DFT results

1. HfO2 (space group P4/nbm): TM (remark: doubtful: it includes the strain energy of another functional's geometry) formation energy from the elements -3.61 eV atom⁻¹; vs observed: HfO2 (phase not stated): formation enthalpy -271.5 kcal/mol (298 K)
2. TiNbC (space group R3m): DFT-HSE06 (remark: doubtful: it includes the strain energy of another functional's geometry) formation energy from the elements -0.67 eV atom⁻¹